First-principles data

We ran r²SCAN+U on Rb2PuI4Cl2 [C2/m] and found that its mean Bader basin volume (Rb) is 31.9 Å³, its mean Bader basin volume (Pu) is 19.9 Å³, its mean Bader basin volume (I) is 52.7 Å³ and its mean Bader basin volume (Cl) is 35.7 Å³.
We ran DFT (r2SCAN) on Sc5Ni2Al4 [Pbam] and found that its mean Bader basin volume (Sc) is 11.8 Å³, its mean Bader basin volume (Ni) is 21.4 Å³ and its mean Bader basin volume (Al) is 23.4 Å³.
When Cu(HSeO3)2 [P21/c] is calculated with r²SCAN+U, the mean Bader basin volume (Cu) is 9.6 Å³, the mean Bader basin volume (H) is 1.6 Å³, the mean Bader basin volume (Se) is 15.7 Å³ and the mean Bader basin volume (O) is 15.5 Å³.
We ran DFT (r2SCAN) on Cs2HfF6 [P-3m1] and found that its mean Bader basin volume (Cs) is 33.8 Å³, its mean Bader basin volume (Hf) is 9.7 Å³ and its mean Bader basin volume (F) is 16.4 Å³.